Computed values

| Compound | Case | Method | Remark | Principal ¹⁷O hyperfine value (smallest in size) [MHz] | Principal ¹⁷O hyperfine value (middle in size) [MHz] | Principal ¹⁷O hyperfine value (largest in size) [MHz] | Core-polarization part of the isotropic ¹⁷O hyperfine coupling [MHz] |
|---|---|---|---|---|---|---|---|
| α-Al₂O₃ | nearest-neighbor Si(Al)–Si(Al) pair, charge +1, spin 1/2, about C1 symmetry, nucleus: O with 3 Al at 1.80 to 1.91 Å, 2.3 Å from the atom with the most spin | HSE06 | this charge is never the stable one | -81.5 | -81.6 | -117 | 8.01 |
| ferroelectric orthorhombic HfO₂ | nearest-neighbor Y(Hf)–Ta(Hf) pair, charge +1, spin 1/2, about C1 symmetry, nucleus: O with 3 Hf at 2.05 to 2.28 Å, 2.38 Å from the atom with the most spin | HSE06 | the electron may be partly the host's own | 6.35 | 7.12 | -121 | 36.4 |
| β-Ga₂O₃ | nearest-neighbor Li(Ga)–Ca(Ga) pair, charge 0, spin 1/2, on the Ga site with 4 O at a mean 1.84 Å and the Ga site with 6 O at a mean 2.00 Å, about C1 symmetry, nucleus: O with 1 O at 1.31 Å, 1 Li at 1.92 Å and 1 Ga at 2.00 Å, 1.31 Å from the atom with the most spin | HSE06 | - | 33.5 | 38.1 | -194 | 62.8 |